Calculated properties

We ran LDA on r²SCAN+rVV10 geometries on a free-standing (111) film of 5 cation layers cut from polar orthorhombic (Pca21) Hf0.5Zr0.5O2 (polar axis c, Hf and Zr in alternate planes, with 1 × (OH⁻ added on the positive face and H⁺ added on the negative face) per 45 Å² cell) (remark: not checked against measurements; sensitive to the arrangement of H) and found that its E_vac(P+ face) − E_vac(P− face) is 0.50 eV.

When an unsupported 6-cation-layer (001) slab cleaved from ferroelectric o-ZrO₂ (Pca21) (polar axis [001], 1 HCl added to each side of the 27 Å² surface cell, positive and negative refer to the as-cut polarization) is calculated with r²SCAN on r²SCAN+rVV10 geometries (remark: not checked against measurements; the film left that phase as it relaxed, and what it became depends on the search; sensitive to the arrangement of H), the E_vac(P+ face) − E_vac(P− face) is -0.26 eV.

We ran r²SCAN on r²SCAN+rVV10 geometries on an unsupported 8-cation-layer (011) slab cleaved from ferroelectric o-HfO₂ (Pca21) (1 N on O sites at the positive face and as many added H⁺ at the negative face per 37 Å² cell, polar c axis) (remark: not checked against measurements; sensitive to the arrangement of H) and found that its E_vac(P+ face) − E_vac(P− face) is 0.29 eV.